Calculations on BaHgAsH (P4/nmm) with PBEsol yield an a-axis lattice constant of 4.529 Å, a ρ of 7.949 g cm⁻³, an avg. NN distance rNN of 2.714 Å, a min. H–1NN distance of 2.614 Å and a longest center-to-vertex distance in the H coordination polyhedron of 2.614 Å. Calculations on Hg2Pb2TeSe3 (#42) with r²SCAN yield a ρ of 6.815 g cm⁻³, an avg. NN distance rNN of 2.778 Å, an a-axis lattice constant of 9.050 Å, a lattice constant b of 9.391 Å, a length of lattice vector c of 13.53 Å and an average distance between Se and its 4 nearest neighbours of 2.828 Å.